DFT results

We ran DFT (r2SCAN) on Ga2AlPSb2 [Imm2] (remark: doubtful) and found that its average electron effective mass is 0.08 m₀. When SrLa2TiO6 [C2/m] is calculated with DFT (r2SCAN), the average electron effective mass is 1.53 m₀. We ran DFT (r2SCAN) on Cs2LiAgThO4 [Cm] and found that its average electron effective mass is 0.72 m₀. We ran SG4 on Al2GeS [I-42d] and found that its average electron effective mass is 0.29 m₀. We ran PBEsol+D3(BJ) on Cu2GaBSe4 [I-4] and found that its average electron effective mass is 0.11 m₀. We ran N12 on Ba3Se2Te [P-3m1] and found that its average electron effective mass is 0.40 m₀. We ran TASK on Sn4GeSe5 [I4] and found that its average electron effective mass is 0.15 m₀. When As2S2Se [R-3m] is calculated with SG4, the average electron effective mass is 0.17 m₀. When CaPb2Br6 [C2/m] is calculated with rVV10, the average electron effective mass is 0.52 m₀. We ran EV93 on MgCd2ZnSe4 [P-42m] and found that its average electron effective mass is 0.16 m₀. We ran mBEEF on MgZn5S2Se2Te2 [C2] and found that its average electron effective mass is 0.17 m₀. When Ag3NbSe4 [P-43m] is calculated with rMS-RPBEl, the average electron effective mass is 1.25 m₀. When Mg3ZnS2Te2 [C2] is calculated with DFT (PBEsol), the average electron effective mass is 0.18 m₀. When NbRhSi [F-43m] is calculated with DFT (r2SCAN), the average electron effective mass is 0.20 m₀. When Cs2RbAgF4 [Immm] is calculated with DFT (PBEsol), the average electron effective mass is 0.62 m₀. We ran DFT (LDA) on YAgPb2S4 [P2/m] (remark: doubtful) and found that its average electron effective mass is 0.44 m₀.